Calculated properties

Calculations on a substitutional nickel impurity at the chromium site (Ni_Cr) in A15 Cr3Ge (site fraction 1/24) with DFT (PBEsol) yield a substitution energy of 0.81 eV.
Calculations on a substitutional scandium impurity at the calcium site (Sc_Ca) (9-fold site) in Ca2MgAsSb (#36) (site fraction 1/12) with DFT (PBEsol) yield a substitution energy of 0.92 eV.
Calculations on a substitutional iridium impurity at the chromium site (Ir_Cr) in C11b Cr2Al (site fraction 1/18) with MACE-MPA-0 (machine-learned potential) yield a substitution energy of -1.00 eV.
Calculations on a substitutional indium impurity at the niobium site (In_Nb) in Ba2LaNbO6 (#12) (site fraction 1/4) with optB88-vdW (remark: doubtful: it includes the strain energy of another functional's geometry) yield a substitution energy of 7.98 eV.
Calculations on a substitutional carbon impurity at the boron site (C_B) in Mg2Ir5B2Ge (#127) (site fraction 1/8) with DFT (PBEsol) yield a substitution energy of 2.52 eV.
Calculations on a substitutional tin impurity at the germanium site (Sn_Ge) (site 1 of 2) in La8Ge5Bi (#82) (site fraction 1/10) with PET-MAD-S 1.6 (machine-learned potential) yield a substitution energy of 0.28 eV.
Calculations on a substitutional aluminum impurity at the cobalt site (Al_Co) in C15 TiCo2 (#227) (site fraction 1/16) with OFR2 (remark: doubtful: it includes the strain energy of another functional's geometry) yield a substitution energy of -0.53 eV.
Calculations on a substitutional antimony impurity at the cadmium site (Sb_Cd) in CdZn4SeTe4 (#8) (site fraction 1/5) with DFT (r2SCAN) yield a substitution energy of 2.75 eV.
Calculations on a substitutional antimony impurity at the silicon site (Sb_Si) in TiSiC2 (#186) (site fraction 1/8) with DFT (r2SCAN) (remark: doubtful) yield a substitution energy of 2.96 eV.
With rVV10, we obtain for a substitutional boron impurity at the carbon site (B_C) (site 2 of 8) in WSi7C8 (#6) (site fraction 1/16) (remark: doubtful: it includes the strain energy of another functional's geometry) a substitution energy of 1.01 eV.
With MACE-MPA-0 (machine-learned potential), we obtain for a substitutional cadmium impurity at the gold site (Cd_Au) (site 1 of 3) in Ni3Au5 (#65) (site fraction 1/20) a substitution energy of -0.50 eV.
With PET-OMAD-S (machine-learned potential), we obtain for a substitutional cadmium impurity at the indium site (Cd_In) in Pt4In (#15) (site fraction 1/6) a substitution energy of 0.69 eV.
With hybrid DFT (HSE06), we obtain for a substitutional niobium impurity at the molybdenum site (Nb_Mo) (site 2 of 4) in Mo9Pt2Ag (#10) (site fraction 1/18) a substitution energy of -0.41 eV.
With DFT (r2SCAN), we obtain for a substitutional phosphorus impurity at the selenium site (P_Se) in Pd5Se2 (#2) (site fraction 1/8) a substitution energy of -1.01 eV.
With r2SCAN+rVV10, we obtain for a substitutional boron impurity at the selenium site (B_Se) (site 1 of 2) in epsilon-GaSe (site fraction 1/16) a substitution energy of 4.25 eV.
Calculations on a substitutional chlorine impurity at the sulfur site (Cl_S) (3-fold site) in LaCr6S8 (#148) (site fraction 1/16) with DFT (r2SCAN) yield a substitution energy of -0.26 eV.
With DFT (LDA), we obtain for Ga substituting for Cu in CaCu2O3 (Pmmn) (1 in 16) (remark: doubtful: it includes the strain energy of another functional's geometry) a substitution energy of -2.47 eV.
Calculations on a substitutional gallium impurity at the copper site (Ga_Cu) in infinite-layer SrCuO2 (#123) (site fraction 1/8) with PET-OMat-S (machine-learned potential) yield a substitution energy of -1.62 eV.
With DFT (LDA), we obtain for a substitutional scandium impurity at the titanium site (Sc_Ti) in Zr2TiSi2 (#127) (site fraction 1/6) (remark: doubtful: it includes the strain energy of another functional's geometry) a substitution energy of 0.11 eV.
Calculations on a substitutional antimony impurity at the tin site (Sb_Sn) (site 2 of 2) in ordered Sn0.5Ge0.5O2 (#47) (site fraction 1/6) with DFT (r2SCAN) (remark: doubtful) yield a substitution energy of 1.96 eV.
With TM, we obtain for a substitutional selenium impurity at the oxygen site (Se_O) in Sc3IrO (#63) (site fraction 1/6) (remark: doubtful: it includes the strain energy of another functional's geometry) a substitution energy of 4.59 eV.
With optB88-vdW, we obtain for a substitutional antimony impurity at the cadmium site (Sb_Cd) (site 2 of 2) in Mg3Cd3Zn2Se8 (#81) (site fraction 1/6) (remark: doubtful: it includes the strain energy of another functional's geometry) a substitution energy of 2.58 eV.
With DFT (PBEsol), we obtain for Al substituting for Sc (site 1 of 2) in Y3ScO6 (R-3) (1 in 4) a substitution energy of 1.42 eV.
With DFT (PBEsol), we obtain for Co substituting for Fe in FeGe2 (I4/mcm) (1 in 8) a substitution energy of -0.09 eV.
With MACE-MPA-0 (machine-learned potential), we obtain for a substitutional lithium impurity at the gold site (Li_Au) in CaAuGa6 (#123) (site fraction 1/4) a substitution energy of 0.59 eV.
Calculations on a substitutional bismuth impurity at the cadmium site (Bi_Cd) (site 2 of 2) in ordered Cd0.75Hg0.25Te (#121) (site fraction 1/15) with DFT (LDA) (remark: doubtful: it includes the strain energy of another functional's geometry) yield a substitution energy of 1.69 eV.
Calculations on P substituting for Se (site 2 of 4) in Ge8S3Se4Te (Cm) (1 in 12) with PET-OMAD-S (machine-learned potential) yield a substitution energy of 0.61 eV.
Calculations on a substitutional phosphorus impurity at the carbon site (P_C) (site 5 of 6) in HfTa2Nb3C6 (#156) (site fraction 1/24) with hybrid DFT (HSE06) (remark: doubtful: it includes the strain energy of another functional's geometry) yield a substitution energy of 1.29 eV.
With SevenNet-l3i5 (machine-learned potential), we obtain for a substitutional selenium impurity at the oxygen site (Se_O) in Cs3PtO4 (#139) (site fraction 1/16) a substitution energy of 0.99 eV.
With MACE-MPA-0 (machine-learned potential), we obtain for a substitutional tin impurity at the antimony site (Sn_Sb) (site 2 of 4) in In3Al2PSb4 (#160) (site fraction 1/16) a substitution energy of 0.42 eV.
Calculations on a substitutional palladium impurity at the rhodium site (Pd_Rh) (14-fold site) in Ti2FeRh5B2 (#127) (site fraction 1/20) with DFT (r2SCAN) yield a substitution energy of 0.67 eV.
With MACE-MPA-0 (machine-learned potential), we obtain for Pd substituting for Ag in Au2AgSn (P4/mmm) (1 in 8) a substitution energy of -0.42 eV.